Compound; Case; Functional; Remark; ΔE_diss(0 K) [eV]
gas-phase dissociation Ru(acac)2(CO)2⁺ → Ru(acac)(CO)2⁺ + acac; acac: acetylacetonato; ωB97M-V//ωB97X-D3(BJ); not checked against measurements; 3.30
the gas-phase dissociation Si(OMe)2(OiPr)⁻ → Si(OMe)(OiPr)⁻ + OCH3; -; ωB97M-V//ωB97X-D3(BJ); not checked against measurements; 4.49
gas-phase dissociation GeMe(NH2)⁺ → Ge(NH2)⁺ + CH3; -; ωB97M-V//ωB97X-D3(BJ); not checked against measurements; 1.34
the gas-phase dissociation GeCl2(OH)2⁺ → GeCl(OH)2⁺ + Cl; -; ωB97M-V//ωB97X-D3(BJ); not checked against measurements; 0.80
POI⁻(g) → PI(g) + O⁻(g); -; ωB97M-V//ωB97X-D3(BJ); not checked against measurements; 6.61
reaction ZnClBr⁺(g) → ZnBr(g) + Cl⁺(g); -; ωB97M-V//ωB97X-D3(BJ); not checked against measurements; 6.47
gas-phase dissociation Ir(NMe2)2⁻ → Ir(NMe2)⁻ + NMe2; -; ωB97M-V//ωB97X-D3(BJ); not checked against measurements; 3.51
the gas-phase dissociation AlMe2(OCH2CF3)⁺ (rearranged) → AlMe(OCH2CF3) + CH3⁺; -; ωB97M-V//ωB97X-D3(BJ); not checked against measurements; 4.53
gas-phase cleavage of the parent ion ZrOCl2⁺ into the fragment ion ZrCl2⁺ and atomic O; -; ωB97M-V//ωB97X-D3(BJ); not checked against measurements; 4.14
unimolecular decomposition SnI3⁻ → I + SnI2⁻ in vacuum; -; ωB97M-V//ωB97X-D3(BJ); not checked against measurements; 2.93
gas-phase dissociation SiMe3(NHMe)⁺ → SiMe3⁺ + NHMe; -; ωB97M-V//ωB97X-D3(BJ); not checked against measurements; 2.44
gas-phase dissociation CoCp(PH3)⁺ → Co(PH3) + Cp⁺; -; ωB97M-V//ωB97X-D3(BJ); "not checked against measurements; a ground state's spin is unsure"; 5.97